Computed values

orthorhombic barium digermanate (Cmce), temperature: 300, mass of: Ba, mass: 40.0 by Boltzmann equation in r2SCAN, with Ba's mass set to 40 → share of the lattice thermal conductivity that is tunnelling between modes at 300 K by the Boltzmann equation in r2SCAN, with one element's mass changed 6.88 %, share of the heat-carrying phonons' scattering that is by four-phonon collisions at 300 K by the Boltzmann equation in r2SCAN, with one element's mass changed 4.5 %, free path beyond which half of the heat is carried at 300 K by the Boltzmann equation in r2SCAN, with one element's mass changed 25.3 nm, lattice thermal conductivity along a at 300 K by the Boltzmann equation in r2SCAN, with one element's mass changed 7.65 W/(m K), lattice thermal conductivity along b at 300 K by the Boltzmann equation in r2SCAN, with one element's mass changed 6.79 W/(m K), lattice thermal conductivity along c at 300 K by the Boltzmann equation in r2SCAN, with one element's mass changed 2.73 W/(m K)
Cu2AlBS4 (I-4), temperature: 300, mass of: Cu, mass: 27.0 by Boltzmann equation in r2SCAN+rVV10, with Cu's mass set to 27 → share of the lattice thermal conductivity that is tunnelling between modes at 300 K by the Boltzmann equation in r2SCAN, with one element's mass changed 2.00 %, share of the heat-carrying phonons' scattering that is by four-phonon collisions at 300 K by the Boltzmann equation in r2SCAN, with one element's mass changed 7.0 %, free path beyond which half of the heat is carried at 300 K by the Boltzmann equation in r2SCAN, with one element's mass changed 124.4 nm, lattice thermal conductivity along a at 300 K by the Boltzmann equation in r2SCAN, with one element's mass changed 11.40 W/(m K), lattice thermal conductivity along b at 300 K by the Boltzmann equation in r2SCAN, with one element's mass changed 11.40 W/(m K), lattice thermal conductivity along c at 300 K by the Boltzmann equation in r2SCAN, with one element's mass changed 12.64 W/(m K)
beta-Sr2SiO4 (P21/c), temperature: 300, mass of: Sr, mass: 18.4 by Boltzmann equation in r2SCAN, with Sr's mass set to 18.4 → share of the lattice thermal conductivity that is tunnelling between modes at 300 K by the Boltzmann equation in r2SCAN, with one element's mass changed 23.81 %, share of the heat-carrying phonons' scattering that is by four-phonon collisions at 300 K by the Boltzmann equation in r2SCAN, with one element's mass changed 14.3 %, free path beyond which half of the heat is carried at 300 K by the Boltzmann equation in r2SCAN, with one element's mass changed 16.4 nm, lattice thermal conductivity along a at 300 K by the Boltzmann equation in r2SCAN, with one element's mass changed 2.46 W/(m K), lattice thermal conductivity along b at 300 K by the Boltzmann equation in r2SCAN, with one element's mass changed 3.66 W/(m K), lattice thermal conductivity along c at 300 K by the Boltzmann equation in r2SCAN, with one element's mass changed 2.48 W/(m K)
monoclinic CuAlTeSe (Cc), temperature: 300, mass of: Se, mass: 32.1 by Boltzmann equation in r2SCAN, with Se's mass set to 32.1 → share of the lattice thermal conductivity that is tunnelling between modes at 300 K by the Boltzmann equation in r2SCAN, with one element's mass changed 1.03 %, share of the heat-carrying phonons' scattering that is by four-phonon collisions at 300 K by the Boltzmann equation in r2SCAN, with one element's mass changed 12.4 %, free path beyond which half of the heat is carried at 300 K by the Boltzmann equation in r2SCAN, with one element's mass changed 204.7 nm, lattice thermal conductivity along a at 300 K by the Boltzmann equation in r2SCAN, with one element's mass changed 6.94 W/(m K), lattice thermal conductivity along b at 300 K by the Boltzmann equation in r2SCAN, with one element's mass changed 6.67 W/(m K), lattice thermal conductivity along c at 300 K by the Boltzmann equation in r2SCAN, with one element's mass changed 7.80 W/(m K)
orthorhombic silver(III) oxide (Fdd2), temperature: 300, grain: 20, mass of: O, mass: 108.0 by Boltzmann equation in r2SCAN, with O's mass set to 108 → share of the lattice thermal conductivity that is tunnelling between modes at 300 K by the Boltzmann equation in r2SCAN, with one element's mass changed 2.52 %, share of the heat-carrying phonons' scattering that is by four-phonon collisions at 300 K by the Boltzmann equation in r2SCAN, with one element's mass changed 5.1 %, free path beyond which half of the heat is carried at 300 K by the Boltzmann equation in r2SCAN, with one element's mass changed 73.5 nm, lattice thermal conductivity along a at 300 K by the Boltzmann equation in r2SCAN, with one element's mass changed 9.83 W/(m K), lattice thermal conductivity along b at 300 K by the Boltzmann equation in r2SCAN, with one element's mass changed 9.28 W/(m K), lattice thermal conductivity along c at 300 K by the Boltzmann equation in r2SCAN, with one element's mass changed 5.13 W/(m K)
tetragonal MgHgTe2 (I-42d), temperature: 300, mass of: Hg, mass: 65.4 by Boltzmann equation in r2SCAN, with Hg's mass set to 65.4 → share of the lattice thermal conductivity that is tunnelling between modes at 300 K by the Boltzmann equation in r2SCAN, with one element's mass changed 5.19 %, share of the heat-carrying phonons' scattering that is by four-phonon collisions at 300 K by the Boltzmann equation in r2SCAN, with one element's mass changed 35.7 %, free path beyond which half of the heat is carried at 300 K by the Boltzmann equation in r2SCAN, with one element's mass changed 73.2 nm, lattice thermal conductivity along a at 300 K by the Boltzmann equation in r2SCAN, with one element's mass changed 1.83 W/(m K), lattice thermal conductivity along b at 300 K by the Boltzmann equation in r2SCAN, with one element's mass changed 1.83 W/(m K), lattice thermal conductivity along c at 300 K by the Boltzmann equation in r2SCAN, with one element's mass changed 1.75 W/(m K)
AgIn2AsTe2 (I-4m2), temperature: 300, mass of: As, mass: 124.1 by Boltzmann equation in r2SCAN+rVV10, with As's mass set to 124.1 → share of the lattice thermal conductivity that is tunnelling between modes at 300 K by the Boltzmann equation in r2SCAN, with one element's mass changed 4.47 %, share of the heat-carrying phonons' scattering that is by four-phonon collisions at 300 K by the Boltzmann equation in r2SCAN, with one element's mass changed 30.6 %, free path beyond which half of the heat is carried at 300 K by the Boltzmann equation in r2SCAN, with one element's mass changed 20.0 nm, lattice thermal conductivity along a at 300 K by the Boltzmann equation in r2SCAN, with one element's mass changed 2.40 W/(m K), lattice thermal conductivity along b at 300 K by the Boltzmann equation in r2SCAN, with one element's mass changed 2.40 W/(m K), lattice thermal conductivity along c at 300 K by the Boltzmann equation in r2SCAN, with one element's mass changed 1.37 W/(m K)
Mg2HgSeS2 (Cmc21), temperature: 300, mass of: Hg, mass: 112.4 by Boltzmann equation in r2SCAN+rVV10, with Hg's mass set to 112.4 → share of the lattice thermal conductivity that is tunnelling between modes at 300 K by the Boltzmann equation in r2SCAN, with one element's mass changed 7.64 %, share of the heat-carrying phonons' scattering that is by four-phonon collisions at 300 K by the Boltzmann equation in r2SCAN, with one element's mass changed 23.6 %, free path beyond which half of the heat is carried at 300 K by the Boltzmann equation in r2SCAN, with one element's mass changed 21.8 nm, lattice thermal conductivity along a at 300 K by the Boltzmann equation in r2SCAN, with one element's mass changed 1.65 W/(m K), lattice thermal conductivity along b at 300 K by the Boltzmann equation in r2SCAN, with one element's mass changed 2.07 W/(m K), lattice thermal conductivity along c at 300 K by the Boltzmann equation in r2SCAN, with one element's mass changed 2.77 W/(m K)
trigonal InSiSe3 (P-31m), temperature: 300, mass of: In, mass: 27.0 by Boltzmann equation in r2SCAN+rVV10, with In's mass set to 27 → share of the lattice thermal conductivity that is tunnelling between modes at 300 K by the Boltzmann equation in r2SCAN, with one element's mass changed 3.15 %, share of the heat-carrying phonons' scattering that is by four-phonon collisions at 300 K by the Boltzmann equation in r2SCAN, with one element's mass changed 6.0 %, free path beyond which half of the heat is carried at 300 K by the Boltzmann equation in r2SCAN, with one element's mass changed 59.1 nm, lattice thermal conductivity along a at 300 K by the Boltzmann equation in r2SCAN, with one element's mass changed 8.00 W/(m K), lattice thermal conductivity along b at 300 K by the Boltzmann equation in r2SCAN, with one element's mass changed 8.00 W/(m K), lattice thermal conductivity along c at 300 K by the Boltzmann equation in r2SCAN, with one element's mass changed 1.72 W/(m K)
orthorhombic ZnPt3O6 (Cmmm), temperature: 300, mass of: Pt, mass: 57.5 by Boltzmann equation in r2SCAN, with Pt's mass set to 57.5 → share of the lattice thermal conductivity that is tunnelling between modes at 300 K by the Boltzmann equation in r2SCAN, with one element's mass changed 1.82 %, share of the heat-carrying phonons' scattering that is by four-phonon collisions at 300 K by the Boltzmann equation in r2SCAN, with one element's mass changed 12.2 %, free path beyond which half of the heat is carried at 300 K by the Boltzmann equation in r2SCAN, with one element's mass changed 35.8 nm, lattice thermal conductivity along a at 300 K by the Boltzmann equation in r2SCAN, with one element's mass changed 16.36 W/(m K), lattice thermal conductivity along b at 300 K by the Boltzmann equation in r2SCAN, with one element's mass changed 13.91 W/(m K), lattice thermal conductivity along c at 300 K by the Boltzmann equation in r2SCAN, with one element's mass changed 25.33 W/(m K)
hexagonal SrCaP2 (P-62m), temperature: 300, grain: 20, mass of: Sr, mass: 40.1 by Boltzmann equation in r2SCAN, with Sr's mass set to 40.1 → share of the lattice thermal conductivity that is tunnelling between modes at 300 K by the Boltzmann equation in r2SCAN, with one element's mass changed 7.00 %, share of the heat-carrying phonons' scattering that is by four-phonon collisions at 300 K by the Boltzmann equation in r2SCAN, with one element's mass changed 7.0 %, free path beyond which half of the heat is carried at 300 K by the Boltzmann equation in r2SCAN, with one element's mass changed 20.4 nm, lattice thermal conductivity along a at 300 K by the Boltzmann equation in r2SCAN, with one element's mass changed 4.40 W/(m K), lattice thermal conductivity along b at 300 K by the Boltzmann equation in r2SCAN, with one element's mass changed 4.40 W/(m K), lattice thermal conductivity along c at 300 K by the Boltzmann equation in r2SCAN, with one element's mass changed 4.25 W/(m K)
chalcopyrite BeGeAs2, temperature: 300, mass of: Be, mass: 112.4 by Boltzmann equation in r2SCAN+rVV10, with Be's mass set to 112.4 → share of the lattice thermal conductivity that is tunnelling between modes at 300 K by the Boltzmann equation in r2SCAN, with one element's mass changed 0.72 %, share of the heat-carrying phonons' scattering that is by four-phonon collisions at 300 K by the Boltzmann equation in r2SCAN, with one element's mass changed 6.5 %, free path beyond which half of the heat is carried at 300 K by the Boltzmann equation in r2SCAN, with one element's mass changed 459.3 nm, lattice thermal conductivity along a at 300 K by the Boltzmann equation in r2SCAN, with one element's mass changed 29.35 W/(m K), lattice thermal conductivity along b at 300 K by the Boltzmann equation in r2SCAN, with one element's mass changed 29.35 W/(m K), lattice thermal conductivity along c at 300 K by the Boltzmann equation in r2SCAN, with one element's mass changed 28.07 W/(m K)
orthorhombic LiCaAs (Pnma), temperature: 300, mass of: Li, mass: 23.0 by Boltzmann equation in r2SCAN+rVV10, with Li's mass set to 23 → share of the lattice thermal conductivity that is tunnelling between modes at 300 K by the Boltzmann equation in r2SCAN, with one element's mass changed 6.48 %, share of the heat-carrying phonons' scattering that is by four-phonon collisions at 300 K by the Boltzmann equation in r2SCAN, with one element's mass changed 9.9 %, free path beyond which half of the heat is carried at 300 K by the Boltzmann equation in r2SCAN, with one element's mass changed 12.3 nm, lattice thermal conductivity along a at 300 K by the Boltzmann equation in r2SCAN, with one element's mass changed 3.64 W/(m K), lattice thermal conductivity along b at 300 K by the Boltzmann equation in r2SCAN, with one element's mass changed 4.86 W/(m K), lattice thermal conductivity along c at 300 K by the Boltzmann equation in r2SCAN, with one element's mass changed 3.48 W/(m K)
GeS2 (Fd-3m), temperature: 300, mass of: Ge, mass: 118.7 by Boltzmann equation in r2SCAN, with Ge's mass set to 118.7 → share of the lattice thermal conductivity that is tunnelling between modes at 300 K by the Boltzmann equation in r2SCAN, with one element's mass changed 7.19 %, share of the heat-carrying phonons' scattering that is by four-phonon collisions at 300 K by the Boltzmann equation in r2SCAN, with one element's mass changed 3.7 %, free path beyond which half of the heat is carried at 300 K by the Boltzmann equation in r2SCAN, with one element's mass changed 86.2 nm, lattice thermal conductivity along a at 300 K by the Boltzmann equation in r2SCAN, with one element's mass changed 4.75 W/(m K), lattice thermal conductivity along b at 300 K by the Boltzmann equation in r2SCAN, with one element's mass changed 4.75 W/(m K), lattice thermal conductivity along c at 300 K by the Boltzmann equation in r2SCAN, with one element's mass changed 4.75 W/(m K)
ilmenite-type magnesium metastannate (R-3), temperature: 300, grain: 20, mass of: Mg, mass: 40.1 by Boltzmann equation in r2SCAN, with Mg's mass set to 40.1 → share of the lattice thermal conductivity that is tunnelling between modes at 300 K by the Boltzmann equation in r2SCAN, with one element's mass changed 2.00 %, share of the heat-carrying phonons' scattering that is by four-phonon collisions at 300 K by the Boltzmann equation in r2SCAN, with one element's mass changed 4.0 %, free path beyond which half of the heat is carried at 300 K by the Boltzmann equation in r2SCAN, with one element's mass changed 99.9 nm, lattice thermal conductivity along a at 300 K by the Boltzmann equation in r2SCAN, with one element's mass changed 13.26 W/(m K), lattice thermal conductivity along b at 300 K by the Boltzmann equation in r2SCAN, with one element's mass changed 13.26 W/(m K), lattice thermal conductivity along c at 300 K by the Boltzmann equation in r2SCAN, with one element's mass changed 12.40 W/(m K)
Ba2Sc2O5 (Pbam), temperature: 300, mass of: Ba, mass: 226.0 by Boltzmann equation in r2SCAN, with Ba's mass set to 226 → share of the lattice thermal conductivity that is tunnelling between modes at 300 K by the Boltzmann equation in r2SCAN, with one element's mass changed 10.14 %, share of the heat-carrying phonons' scattering that is by four-phonon collisions at 300 K by the Boltzmann equation in r2SCAN, with one element's mass changed 6.0 %, free path beyond which half of the heat is carried at 300 K by the Boltzmann equation in r2SCAN, with one element's mass changed 46.4 nm, lattice thermal conductivity along a at 300 K by the Boltzmann equation in r2SCAN, with one element's mass changed 4.95 W/(m K), lattice thermal conductivity along b at 300 K by the Boltzmann equation in r2SCAN, with one element's mass changed 3.87 W/(m K), lattice thermal conductivity along c at 300 K by the Boltzmann equation in r2SCAN, with one element's mass changed 4.06 W/(m K)
stannite Cu2CdSiTe4 (I-42m), temperature: 300, mass of: Cd, mass: 200.6 by Boltzmann equation in r2SCAN+rVV10, with Cd's mass set to 200.6 → share of the lattice thermal conductivity that is tunnelling between modes at 300 K by the Boltzmann equation in r2SCAN, with one element's mass changed 2.06 %, share of the heat-carrying phonons' scattering that is by four-phonon collisions at 300 K by the Boltzmann equation in r2SCAN, with one element's mass changed 16.6 %, free path beyond which half of the heat is carried at 300 K by the Boltzmann equation in r2SCAN, with one element's mass changed 121.9 nm, lattice thermal conductivity along a at 300 K by the Boltzmann equation in r2SCAN, with one element's mass changed 4.35 W/(m K), lattice thermal conductivity along b at 300 K by the Boltzmann equation in r2SCAN, with one element's mass changed 4.35 W/(m K), lattice thermal conductivity along c at 300 K by the Boltzmann equation in r2SCAN, with one element's mass changed 3.42 W/(m K)
chalcopyrite MgSiAs2 (I-42d), temperature: 300, mass of: Si, mass: 118.7 by Boltzmann equation in r2SCAN, with Si's mass set to 118.7 → share of the lattice thermal conductivity that is tunnelling between modes at 300 K by the Boltzmann equation in r2SCAN, with one element's mass changed 0.85 %, share of the heat-carrying phonons' scattering that is by four-phonon collisions at 300 K by the Boltzmann equation in r2SCAN, with one element's mass changed 7.5 %, free path beyond which half of the heat is carried at 300 K by the Boltzmann equation in r2SCAN, with one element's mass changed 160.0 nm, lattice thermal conductivity along a at 300 K by the Boltzmann equation in r2SCAN, with one element's mass changed 14.53 W/(m K), lattice thermal conductivity along b at 300 K by the Boltzmann equation in r2SCAN, with one element's mass changed 14.53 W/(m K), lattice thermal conductivity along c at 300 K by the Boltzmann equation in r2SCAN, with one element's mass changed 15.87 W/(m K)
orthorhombic Sr3SiO (Pnma), temperature: 300, mass of: Si, mass: 72.6 by Boltzmann equation in r2SCAN, with Si's mass set to 72.6 → share of the lattice thermal conductivity that is tunnelling between modes at 300 K by the Boltzmann equation in r2SCAN, with one element's mass changed 15.78 %, share of the heat-carrying phonons' scattering that is by four-phonon collisions at 300 K by the Boltzmann equation in r2SCAN, with one element's mass changed 11.4 %, free path beyond which half of the heat is carried at 300 K by the Boltzmann equation in r2SCAN, with one element's mass changed 7.5 nm, lattice thermal conductivity along a at 300 K by the Boltzmann equation in r2SCAN, with one element's mass changed 1.86 W/(m K), lattice thermal conductivity along b at 300 K by the Boltzmann equation in r2SCAN, with one element's mass changed 2.01 W/(m K), lattice thermal conductivity along c at 300 K by the Boltzmann equation in r2SCAN, with one element's mass changed 2.06 W/(m K)
trigonal hafnium oxide (P-3m1), temperature: 300, mass of: O, mass: 32.1 by Boltzmann equation in r2SCAN+rVV10, with O's mass set to 32.1 → share of the lattice thermal conductivity that is tunnelling between modes at 300 K by the Boltzmann equation in r2SCAN, with one element's mass changed 1.00 %, share of the heat-carrying phonons' scattering that is by four-phonon collisions at 300 K by the Boltzmann equation in r2SCAN, with one element's mass changed 9.0 %, free path beyond which half of the heat is carried at 300 K by the Boltzmann equation in r2SCAN, with one element's mass changed 27.7 nm, lattice thermal conductivity along a at 300 K by the Boltzmann equation in r2SCAN, with one element's mass changed 14.74 W/(m K), lattice thermal conductivity along b at 300 K by the Boltzmann equation in r2SCAN, with one element's mass changed 14.74 W/(m K), lattice thermal conductivity along c at 300 K by the Boltzmann equation in r2SCAN, with one element's mass changed 3.32 W/(m K)
orthorhombic Mg3CdO4 (Pmn2_1), temperature: 300, mass of: Cd, mass: 24.3 by Boltzmann equation in r2SCAN+rVV10, with Cd's mass set to 24.3 → share of the lattice thermal conductivity that is tunnelling between modes at 300 K by the Boltzmann equation in r2SCAN, with one element's mass changed 1.26 %, share of the heat-carrying phonons' scattering that is by four-phonon collisions at 300 K by the Boltzmann equation in r2SCAN, with one element's mass changed 6.7 %, free path beyond which half of the heat is carried at 300 K by the Boltzmann equation in r2SCAN, with one element's mass changed 55.1 nm, lattice thermal conductivity along a at 300 K by the Boltzmann equation in r2SCAN, with one element's mass changed 35.92 W/(m K), lattice thermal conductivity along b at 300 K by the Boltzmann equation in r2SCAN, with one element's mass changed 34.40 W/(m K), lattice thermal conductivity along c at 300 K by the Boltzmann equation in r2SCAN, with one element's mass changed 45.85 W/(m K)
chalcopyrite lithium indium diselenide, temperature: 300, mass of: Li, mass: 63.5 by Boltzmann equation in r2SCAN, with Li's mass set to 63.5 → share of the lattice thermal conductivity that is tunnelling between modes at 300 K by the Boltzmann equation in r2SCAN, with one element's mass changed 2.19 %, share of the heat-carrying phonons' scattering that is by four-phonon collisions at 300 K by the Boltzmann equation in r2SCAN, with one element's mass changed 15.3 %, free path beyond which half of the heat is carried at 300 K by the Boltzmann equation in r2SCAN, with one element's mass changed 67.8 nm, lattice thermal conductivity along a at 300 K by the Boltzmann equation in r2SCAN, with one element's mass changed 4.32 W/(m K), lattice thermal conductivity along b at 300 K by the Boltzmann equation in r2SCAN, with one element's mass changed 4.32 W/(m K), lattice thermal conductivity along c at 300 K by the Boltzmann equation in r2SCAN, with one element's mass changed 5.85 W/(m K)
langasite-type STGS, temperature: 300, mass of: Ga, mass: 27.0 by Boltzmann equation in r2SCAN, with Ga's mass set to 27 → share of the lattice thermal conductivity that is tunnelling between modes at 300 K by the Boltzmann equation in r2SCAN, with one element's mass changed 28.27 %, share of the heat-carrying phonons' scattering that is by four-phonon collisions at 300 K by the Boltzmann equation in r2SCAN, with one element's mass changed 12.8 %, free path beyond which half of the heat is carried at 300 K by the Boltzmann equation in r2SCAN, with one element's mass changed 8.6 nm, lattice thermal conductivity along a at 300 K by the Boltzmann equation in r2SCAN, with one element's mass changed 1.61 W/(m K), lattice thermal conductivity along b at 300 K by the Boltzmann equation in r2SCAN, with one element's mass changed 1.61 W/(m K), lattice thermal conductivity along c at 300 K by the Boltzmann equation in r2SCAN, with one element's mass changed 2.34 W/(m K)
CdI2-type hafnium disulfide, temperature: 300, mass of: Hf, mass: 60.0 by Boltzmann equation in r2SCAN+D4, with Hf's mass set to 60 → share of the lattice thermal conductivity that is tunnelling between modes at 300 K by the Boltzmann equation in r2SCAN, with one element's mass changed 0.62 %, share of the heat-carrying phonons' scattering that is by four-phonon collisions at 300 K by the Boltzmann equation in r2SCAN, with one element's mass changed 6.3 %, free path beyond which half of the heat is carried at 300 K by the Boltzmann equation in r2SCAN, with one element's mass changed 73.4 nm, lattice thermal conductivity along a at 300 K by the Boltzmann equation in r2SCAN, with one element's mass changed 24.24 W/(m K), lattice thermal conductivity along b at 300 K by the Boltzmann equation in r2SCAN, with one element's mass changed 24.24 W/(m K), lattice thermal conductivity along c at 300 K by the Boltzmann equation in r2SCAN, with one element's mass changed 2.57 W/(m K)
2H-AgCoO2 (P63/mmc), temperature: 300, mass of: Co, mass: 27.0 by Boltzmann equation in r2SCAN, with Co's mass set to 27 → share of the lattice thermal conductivity that is tunnelling between modes at 300 K by the Boltzmann equation in r2SCAN, with one element's mass changed 0.13 %, share of the heat-carrying phonons' scattering that is by four-phonon collisions at 300 K by the Boltzmann equation in r2SCAN, with one element's mass changed 9.8 %, free path beyond which half of the heat is carried at 300 K by the Boltzmann equation in r2SCAN, with one element's mass changed 100.1 nm, lattice thermal conductivity along a at 300 K by the Boltzmann equation in r2SCAN, with one element's mass changed 105.34 W/(m K), lattice thermal conductivity along b at 300 K by the Boltzmann equation in r2SCAN, with one element's mass changed 105.34 W/(m K), lattice thermal conductivity along c at 300 K by the Boltzmann equation in r2SCAN, with one element's mass changed 39.90 W/(m K)
CuAu-type copper indium sulfide, temperature: 300, mass of: In, mass: 31.0 by Boltzmann equation in r2SCAN, with In's mass set to 31 → share of the lattice thermal conductivity that is tunnelling between modes at 300 K by the Boltzmann equation in r2SCAN, with one element's mass changed 1.43 %, share of the heat-carrying phonons' scattering that is by four-phonon collisions at 300 K by the Boltzmann equation in r2SCAN, with one element's mass changed 18.9 %, free path beyond which half of the heat is carried at 300 K by the Boltzmann equation in r2SCAN, with one element's mass changed 135.9 nm, lattice thermal conductivity along a at 300 K by the Boltzmann equation in r2SCAN, with one element's mass changed 7.36 W/(m K), lattice thermal conductivity along b at 300 K by the Boltzmann equation in r2SCAN, with one element's mass changed 7.36 W/(m K), lattice thermal conductivity along c at 300 K by the Boltzmann equation in r2SCAN, with one element's mass changed 6.19 W/(m K)
cubic Bi3Al5O12 (Ia-3d), temperature: 300, mass of: Bi, mass: 138.9 by Boltzmann equation in r2SCAN, with Bi's mass set to 138.9 → share of the lattice thermal conductivity that is tunnelling between modes at 300 K by the Boltzmann equation in r2SCAN, with one element's mass changed 46.01 %, share of the heat-carrying phonons' scattering that is by four-phonon collisions at 300 K by the Boltzmann equation in r2SCAN, with one element's mass changed 15.3 %, free path beyond which half of the heat is carried at 300 K by the Boltzmann equation in r2SCAN, with one element's mass changed 21.0 nm, lattice thermal conductivity along a at 300 K by the Boltzmann equation in r2SCAN, with one element's mass changed 2.46 W/(m K), lattice thermal conductivity along b at 300 K by the Boltzmann equation in r2SCAN, with one element's mass changed 2.46 W/(m K), lattice thermal conductivity along c at 300 K by the Boltzmann equation in r2SCAN, with one element's mass changed 2.46 W/(m K)
monoclinic Ge3AsP2 (C2/m), temperature: 300, mass of: P, mass: 74.9 by Boltzmann equation in r2SCAN+rVV10, with P's mass set to 74.9 → share of the lattice thermal conductivity that is tunnelling between modes at 300 K by the Boltzmann equation in r2SCAN, with one element's mass changed 0.37 %, share of the heat-carrying phonons' scattering that is by four-phonon collisions at 300 K by the Boltzmann equation in r2SCAN, with one element's mass changed 5.8 %, free path beyond which half of the heat is carried at 300 K by the Boltzmann equation in r2SCAN, with one element's mass changed 104.0 nm, lattice thermal conductivity along a at 300 K by the Boltzmann equation in r2SCAN, with one element's mass changed 5.59 W/(m K), lattice thermal conductivity along b at 300 K by the Boltzmann equation in r2SCAN, with one element's mass changed 34.99 W/(m K), lattice thermal conductivity along c at 300 K by the Boltzmann equation in r2SCAN, with one element's mass changed 7.55 W/(m K)
monoclinic MgPtAu2O4 (P2/m), temperature: 300, grain: 20, mass of: Mg, mass: 195.1 by Boltzmann equation in r2SCAN, with Mg's mass set to 195.1 → share of the lattice thermal conductivity that is tunnelling between modes at 300 K by the Boltzmann equation in r2SCAN, with one element's mass changed 0.46 %, share of the heat-carrying phonons' scattering that is by four-phonon collisions at 300 K by the Boltzmann equation in r2SCAN, with one element's mass changed 15.0 %, free path beyond which half of the heat is carried at 300 K by the Boltzmann equation in r2SCAN, with one element's mass changed 89.8 nm, lattice thermal conductivity along a at 300 K by the Boltzmann equation in r2SCAN, with one element's mass changed 10.80 W/(m K), lattice thermal conductivity along b at 300 K by the Boltzmann equation in r2SCAN, with one element's mass changed 21.41 W/(m K), lattice thermal conductivity along c at 300 K by the Boltzmann equation in r2SCAN, with one element's mass changed 23.52 W/(m K)
tetragonal MgHg2CdTe4 (I-42m), temperature: 300, mass of: Hg, mass: 112.4 by Boltzmann equation in r2SCAN, with Hg's mass set to 112.4 → share of the lattice thermal conductivity that is tunnelling between modes at 300 K by the Boltzmann equation in r2SCAN, with one element's mass changed 8.75 %, share of the heat-carrying phonons' scattering that is by four-phonon collisions at 300 K by the Boltzmann equation in r2SCAN, with one element's mass changed 34.4 %, free path beyond which half of the heat is carried at 300 K by the Boltzmann equation in r2SCAN, with one element's mass changed 31.7 nm, lattice thermal conductivity along a at 300 K by the Boltzmann equation in r2SCAN, with one element's mass changed 1.12 W/(m K), lattice thermal conductivity along b at 300 K by the Boltzmann equation in r2SCAN, with one element's mass changed 1.12 W/(m K), lattice thermal conductivity along c at 300 K by the Boltzmann equation in r2SCAN, with one element's mass changed 0.99 W/(m K)
rhombohedral aluminum monoselenide (R3m), temperature: 300, mass of: Al, mass: 69.7 by Boltzmann equation in r2SCAN+rVV10, with Al's mass set to 69.7 → share of the lattice thermal conductivity that is tunnelling between modes at 300 K by the Boltzmann equation in r2SCAN, with one element's mass changed 0.16 %, share of the heat-carrying phonons' scattering that is by four-phonon collisions at 300 K by the Boltzmann equation in r2SCAN, with one element's mass changed 10.0 %, free path beyond which half of the heat is carried at 300 K by the Boltzmann equation in r2SCAN, with one element's mass changed 100.4 nm, lattice thermal conductivity along a at 300 K by the Boltzmann equation in r2SCAN, with one element's mass changed 26.01 W/(m K), lattice thermal conductivity along b at 300 K by the Boltzmann equation in r2SCAN, with one element's mass changed 26.01 W/(m K), lattice thermal conductivity along c at 300 K by the Boltzmann equation in r2SCAN, with one element's mass changed 1.69 W/(m K)
monoclinic Cu2Al2Te3Se (C2), temperature: 300, mass of: Te, mass: 95.2 by Boltzmann equation in r2SCAN, with Te's mass set to 95.2 → share of the lattice thermal conductivity that is tunnelling between modes at 300 K by the Boltzmann equation in r2SCAN, with one element's mass changed 1.23 %, share of the heat-carrying phonons' scattering that is by four-phonon collisions at 300 K by the Boltzmann equation in r2SCAN, with one element's mass changed 12.9 %, free path beyond which half of the heat is carried at 300 K by the Boltzmann equation in r2SCAN, with one element's mass changed 147.1 nm, lattice thermal conductivity along a at 300 K by the Boltzmann equation in r2SCAN, with one element's mass changed 7.46 W/(m K), lattice thermal conductivity along b at 300 K by the Boltzmann equation in r2SCAN, with one element's mass changed 6.44 W/(m K), lattice thermal conductivity along c at 300 K by the Boltzmann equation in r2SCAN, with one element's mass changed 7.14 W/(m K)